SrB2PbO6 (R-3), neutral Sr vacancy, 40-atom cell by r²SCAN → net spin magnetisation per cell 2 μB, maximum local spin moment 0.136 μB